Calculated properties

1. LiBeSb in P63mc, electrons: HSE06+SOC highest power factor over relaxation time (with a coefficient of at least 100 microvolt per K, 300 K) 20 ×10¹⁰ W/(m K² s)
2. LuRhO3 in Pnma: r2SCAN highest polar longitudinal frequency 670 cm-1
3. ZnBaS$_{2}$ in Pnma, holes: r2SCAN+SOC highest power factor over relaxation time (300 K) 8.4 ×10¹⁰ W/(m K² s), highest power factor over relaxation time (600 K) 21 ×10¹⁰ W/(m K² s), highest power factor over relaxation time (900 K) 33 ×10¹⁰ W/(m K² s)
4. MgMoO$_{4}$ (magnesium molybdate) in I4$_{1}$/amd: r2SCAN (remark: has imaginary modes; without LO-TO splitting) highest zone-center phonon frequency 964 cm⁻¹